Calculated properties

With rev-vdW-DF2, we obtain for the band of the symmetric N-C stretch of CH2 bonded to C and N (mixed with the Si-N stretch of N bonded to two C and Si; C-C stretch of CH3 bonded to C; one mode per cell) at the reacting site after the step O-H* + SiMe3(NEt2) → O-SiMe2(NEt2)* + CH4 on α-cristobalite SiO2(101) with 4.9 single silanols per nm² (1.6 nm² cell) (remark: the product may have lower forms) a d_avg of the bonds involved in the stretching mode of 1.490 angstrom.